Calculated properties

Q: What does r²SCAN+U give for Li2BiNi3O8 in P4332?
A: The bulk modulus is 119 GPa.